Calculated properties

Within PET-MAD-S 1.6 (machine-learned potential), Ti₃CN₂ (space group C2/m, monoclinic) is found to have an isotropic shear modulus μ (Hill approximation) of 167.9 GPa, an E_Hill of 413.3 GPa, a Poisson's ratio from the Hill-averaged bulk and shear moduli of 0.230, a longitudinal wave velocity of the polycrystalline aggregate of 9.605 km/s, a transverse sound velocity v_t of the polycrystalline aggregate of 5.686 km/s and a Debye characteristic temperature from elastic data of 876.7 K.
Within rVV10, Al₅BN₆ (space group P6̄2m, hexagonal) is found to have a theoretical density of 2.523 g/cm^3, a ⟨d_NN⟩ of 1.697 Å, an a of 5.273 Å, a lattice parameter c of 6.278 Å, an average distance from B to its 3 nearest neighbors of 1.523 Å and an average distance from Al to its 3 nearest neighbors of 1.809 Å.
Within PBE, a neutral C vacancy (next to 3 Ge and 1 Si) in GeSiC2 (space group R3m) (28-atom cell, from the pure elements) is found to have a formation energy of 3.2 eV.
Substitutional antimony on the tin site (Sb_Sn) in romarchite (SnO) (12.5% Sb-doped, under +0.5% (001) epitaxial strain) was studied in PBE+D3(BJ), where its a equals 3.857 Å, its lattice parameter c equals 4.597 Å, its ⟨d⟩ from the doped site to its 4 NNs equals 2.143 Å and its change in average atomic volume equals -2.620 %.
Within LDA, Zn2SeTe (space group P3m1) is found to have an effective mass of electrons of 0.09 m_0.
The (10-10) surface of 4H-SiC (space group P63mc) (5.4 Å film, hydrogen-capped) was studied in r2SCAN, where its electron affinity equals 1.7 eV.
Within PBE, ZrN (space group Immm) is found to have a DOS within ~0.4 eV of E_F of 0.327 states/eV per atom.
Sr4Te3Se (space group Pm-3m) was studied in PET-OMAD-S (machine-learned potential), where its V/N equals 34 Å^3/atom.